compound; space group; method; rigidity modulus [GPa]; E-modulus [GPa]; Poisson's ratio; mass density [g/cc]; bulk modulus [GPa]; Ranganathan–Ostoja-Starzewski anisotropy index
tetragonal palladium tin antimonide Pd14SnSb; P4/mmm; DFT (r2SCAN); 44.6; 123; 0.38; 11.6; 176; 1.7
La5Rh; C2/m; DFT (r2SCAN); 14.1; 35.7; 0.27; 6.56; 24.4; 1.5